First-principles data

## ScB4N5 in I-4m2, at the lattice parameters of AlB4N5
SG4 results
remark: without LO-TO splitting
top optical phonon: 1183 cm-1

## Rb4OSe in P4/mmm
DFT (PBEsol) results
remark: without LO-TO splitting
top optical phonon: 190 cm-1

## InGa4Al3As8 in R3m
DFT (PBEsol) results
remark: without LO-TO splitting
top optical phonon: 372 cm-1

## MgCdAl4O8 in F-43m
PET-MAD-S 1.6 (machine-learned potential) results
remark: without LO-TO splitting
top optical phonon: 818 cm-1

## Rb3La3S3Te2Se in Cm, at the lattice parameters of K3La3S3Te2Se
DFT (PBEsol) results
remark: without LO-TO splitting
top optical phonon: 225 cm-1

## SrMn2P2 in P-3m1
DFT (PBEsol) results
remark: without LO-TO splitting
top optical phonon: 388 cm-1

## ZnBr3 in C2
HSE06 hybrid DFT results
remark: without LO-TO splitting
top optical phonon: 221 cm-1

## ordered ZrS1.5Te0.5 in P3m1, +1% (0001) biaxial strain, out-of-plane dimension fixed
rVV10 results
remark: without LO-TO splitting
top optical phonon: 306 cm-1

## Heusler MnCo2Ge, uniaxially strained by +1.6% along [111]
r2SCAN meta-GGA results
remark: without LO-TO splitting
top optical phonon: 284 cm-1

## Ag2CdZrS4 in I-42m, -1% isotropic strain within the (100) plane
HSE06 hybrid DFT results
remark: without LO-TO splitting
top optical phonon: 367 cm-1

## LiIn2SbTe2 in I-4m2
HSE06 hybrid DFT results
remark: without LO-TO splitting
top optical phonon: 312 cm-1

## SrLa2Hg3 in P4/mmm, +4.5% [100]/[001] shear strain
DFT (PBEsol) results
remark: without LO-TO splitting
top optical phonon: 110 cm-1